Simulation summary

1. amorphous Ga2O3 (a-Ga2O3), O atom (bonded to 3 Ga; 3.82 Å from the defect) at interstitial H (charge +1; as a hydroxyl; nearest metals Ga at 2.4 Å, Ga at 2.5 Å, Ga at 3.0 Å, Ga at 3.1 Å and Ga at 3.2 Å): LAK on r2SCAN geometries (remark: such values missed their lab check; a learned potential made the glass) ¹⁷O NMR quadrupolar coupling parameter C_Q 6.00 MHz
2. monoclinic HfO2 (space group P21/c), Ti on Hf's site next to a vacancy of O, on the O site with 3 Hf neighbours at a mean 2.08 Å, net spin 2 μB at charge 0 and 1 μB at charge -1, in a metastable form at charge -1: DFT (r2SCAN) (remark: the spin is unsure) generalized coordinate change ΔQ, charge states 0/-1 3.12 amu^½ Å, peak atomic displacement for the 0/-1 charge-state pair 0.17 Å
3. MgZnO2 (Pmc2₁) with Si replacing 3.12% of the Zn atoms, a dopant density of 6.6×10²⁰ cm⁻³, ordered alloy, periodic array of neutral dopants, at the undoped r2SCAN lattice, no spin-orbit coupling: DFT (r2SCAN) (remark: the same calculation in HSE06 missed its lab check) optical effective mass along a of the undoped host in the rigid-band approximation at the same electron concentration 0.496 m0, b-axis optical mass m*_opt (undoped host, rigid bands, same electron concentration) 0.516 m0, optical effective mass along the c axis (undoped host, rigid bands, same electron concentration) 0.505 m0
4. silicon on the hafnium site with added hydrogen near the interface of a-HfO2 on a-InGaZnO4, 2.6 Å into the amorphous HfO2 from interface 1: hybrid DFT (HSE06) (remark: one site in one model; includes a wider rearrangement of the stack; not checked against measurements) hydrogen binding energy (positive when bound, relative to the free atom) for EF at the top of the valence band of amorphous InGaZnO4 5.47 eV, Eb(H) at EF = midgap of a-InGaZnO4 (vs. free H atom, Eb > 0 means bound) 4.16 eV
5. gas-phase dissociative electron attachment e⁻ + TeMe(NHtBu) → TeMe + NHtBu⁻: B2GP-PLYP-D3(BJ)//ωB97X-D3(BJ) (remark: not checked against measurements) thermodynamic threshold energy at 0 K 1.30 eV
6. clean GaAs(001)-β2(2×4), reaction H2O(g) → OH* + H* (dissociative adsorption; OH goes to the Ga atom and H to the As atom) at a threefold atom at the trench's edge and the dimer atom that it bears (bare Ga and bare As), 2.55 nm² cell: transition-state theory on RPBE//r2SCAN+rVV10 (remark: r2SCAN+rVV10 missed its lab check on barriers) log10(rate/s⁻¹) per free site from the gas at 1 Torr, 400 °C -3.7, log10(rate/s⁻¹) per free site from the gas at 1 Torr, 550 °C -2.5, log10(rate/s⁻¹) per free site from the gas at 1 Torr, 700 °C -1.7, log10(k/s⁻¹) from the adsorbed state at 400 °C 5.0
7. N2 Ta1 Ti1 (space group I41/amd, #141), Cr_Ti defect, an ordered alloy: optB86b-vdW on r2SCAN geometries (remark: not checked against measurements) defect formation energy of dissolved Cr, chemical potentials fixed by bulk Cr and bulk Ti 2.96 eV
8. cleavage of SiH3Cl* into SiH3* and Cl* on CsCl-structured RuSi(110) with Ru/Si termination and 14.4 preadsorbed Si per nm², 0.97 nm² cell: RPBE//rev-vdW-DF2 (remark: the surface itself rearranges) Ea,rev (from separately adsorbed products) 1.69 eV
9. Ti-decorated Σ9 (114)[1-10] symmetric tilt grain boundary in fcc Ir, substituting for Ir, 3.19 solute atoms per nm²: r2SCAN + Landauer transport (remark: this method missed its lab check on pure metals' clean boundaries; a lower structure may exist; may not be converged) excess specific resistance relative to the clean boundary 0.19 fΩ m², area-specific resistance 0.740 fΩ m², 1 − T̄ (T̄ = mean electron transmission probability) 60.3 %, conductance per area from the Landauer formula 0.8147 ×10¹⁵ S/m²
10. a-InGaZnO (In:Ga:Zn = 3:1:1), Zn atom (bonded to 4 O and 1 H; to 5 O without the defect; 1.79 Å from the defect) at an O vacancy holding one H (charge +1; as H on metal; the missing O was bonded to 2 In and 2 Zn; nearest metals Zn at 1.7 Å, Zn at 1.8 Å, In at 2.5 Å, In at 2.7 Å and Zn at 3.6 Å): HSE06 on r2SCAN geometries (remark: such values missed their lab check; a learned potential made the glass) ⁶⁷Zn quadrupole coupling constant (C_Q) 18.1 MHz
11. SiO2(101) surface (α-cristobalite) bearing 4.9 OH/nm² as single silanols, reaction O-Co(iPr-amd)* + NH3 → O-Co(NH2)* + HiPr-amd (co-reactant's ligand exchange; following O-H* + Co(iPr-amd)2 → O-Co(iPr-amd)* + HiPr-amd; the grafted Co is bonded to one O and one OH of the surface; iPr-amd = N,N'-diisopropylacetamidinato), 1.63 nm² cell: r2SCAN+rVV10 (remark: the reference surface isn't in its lowest form; the reference surface relaxed to a lower form) ZPE contribution to the surface reaction barrier Ea, referenced to the adsorbed reactant -0.14 eV, zero-point energy correction to the transition-state energy relative to the separated reactants -0.02 eV, ZPE(adsorbed state before reaction) − ZPE(separated reactants) 0.13 eV, difference in zero-point energy between the separated products and the separated reactants (products minus reactants) 0.06 eV
12. CoSi2(111) (bare, Si-Co-Si termination), N atom (bonded to 2 C and Al) of intact adsorbed Al(NMe2)3, coverage 0.91 per nm²: r2SCAN on r2SCAN+rVV10 geometries Bader atomic charge q(N) in the electronic ground state -1.49 e